DFT results

- diamond cubic silicon, gold–manganese complex (Au_Si–Mn_i), charge 0, spin 2, about Cs symmetry, nucleus: Si with 3 Si at 2.33 to 2.38 Å, 1 Au at 2.47 Å and 1 Mn at 2.73 Å, 2.73 Å from the atom with the most spin, mean of 2 alike: PBEsol on HSE06 geometries (remark: sensitive to the k-mesh; the isotropic part lacks core polarization) isotropic ²⁹Si hyperfine coupling a 9.87 MHz, axial ²⁹Si hyperfine coupling b (A∥ = a + 2b) 2.67 MHz